Formula  Space group  System  Functional  Remark  Result
TaCuO3  R-3, rhombohedral  -  r2SCAN+U  -  V/N 12 Å³/atom
InBi3Te6  R3m, rhombohedral  -  r2SCAN+rVV10  -  heat of formation -0.3 eV per atom
ZrMo2O8  C2/m  interstitial O  the study of a defect in HSE06 (with r2SCAN+rVV10's lattice and size correction)  -  donor level below the CBM (HSE06) 2.80 eV; HSE06 acceptor ionisation energy of the defect, measured from the top of the valence band 2.80 eV; HSE06-calculated depth ΔE of the deepest defect level from the closer of E_c and E_v 1.63 eV
L12 AuPd3  -  (111) slab  RPBE  -  specific surface energy 1.0 J m-2
CuTa2S4  P3m1  -  r2SCAN+D4  -  exfoliation energy 19.71 meV/Å²
orthorhombic strontium cerium oxide  -  -  HSE06  -  theoretical band gap E_g 4.3 eV
CaBiScSe4  P2/m  -  r2SCAN+rVV10  -  mass per unit volume 5.45 g/cm3; E_hull (compound itself excluded from the hull) 51 meV atom⁻¹; E_coh 4.31 eV per atom
Cu20CrO12(AsO4)7  P1  -  r2SCAN+U  -  mass per unit volume 5.26 g/cm3; E_hull (compound itself excluded from the hull) 16 meV atom⁻¹
MgBaO2  Cmcm, orthorhombic  (010) slab  r²SCAN  -  specific surface energy 0.9 J m-2
ReZn3Cd8Te12  P1, triclinic  -  r2SCAN+rVV10  -  heat of formation -0.3 eV per atom
SiTeS  C2/m, monoclinic  -  HSE06 with spin-orbit coupling  -  theoretical band gap E_g 1.9 eV
Pd2Mn  Cmmm, orthorhombic  -  r²SCAN  -  heat of formation -0.4 eV per atom
InAg5Ba  I-4m2, tetragonal  (112) slab  r²SCAN  -  electron work function 3.2 eV
CaBe2N2  I4/mcm  -  r²SCAN  -  r2SCAN-calculated ε_inf 4.77
Y16Si12S  P1  no spin  r²SCAN  -  heat of formation -0.8 eV per atom
SrBe3O4  P-62c  -  an optimally tuned hybrid with spin-orbit coupling  -  theoretical band gap E_g 7.2 eV
BiDyTe3  R3m, rhombohedral  neutral vacant tellurium site (Vac_Te)  r2SCAN+rVV10  4f moments left out  ΔM_tot per vacancy 0.00 μB
ordered Mg0.5Zn0.5S  I-42d, tetragonal  -  r²SCAN  -  r2SCAN-calculated ε_inf 4.50
ErO4N  Aem2, orthorhombic  -  r2SCAN+rVV10  -  V/N 12 Å³/atom
Ti3Ge2  P4/mbm, tetragonal  (110) slab, slab: large  the study of adsorption in BEEF-vdW (on RPBE's structures)  -  BEEF-vdW ensemble uncertainty in the H adsorption energy 0.13 eV
In5Cu2Ba  Immm, orthorhombic  -  r²SCAN  -  heat of formation -0.3 eV per atom
BeGeN2  I-42d  -  G0W0@r2SCAN (with r2SCAN's spin-orbit coupling added)  -  theoretical minimum direct band gap (G0W0+SOC) 5.06 eV; theoretical difference between the direct and fundamental band gaps (G0W0+SOC) 0.06 eV
A15 AuZr3  -  (111) slab  r²SCAN  -  electron work function 3.4 eV
Lu2Se2S  Fddd  -  rev-vdW-DF2  -  V/N 26 Å³/atom